Calculated properties

compound & symmetry & case & functional & result \\
\hline
MgCu2O3 & Pmmn & N substituting for O (4-fold site), 1 in 24 & r²SCAN & substitution energy 3.76 eV \\
Zr$_{2}$Hf$_{3}$S$_{5}$Se$_{5}$ & Cm, No. 8 & - & PET-OMAD-S+D3(BJ) (machine-learned potential) & lowest optical phonon at the zone centre (negative if imaginary) 45.30 cm⁻¹ \\
TiV3 & P4/nmm & (100) surface, 8.9 Å film & HSE06 & work function 3.50 eV \\
Au$_{3}$AgMg$_{6}$Ba & Amm2, No. 38 & - & r²SCAN & mean distance from Au to its 8 nearest neighbours 2.856 Å \\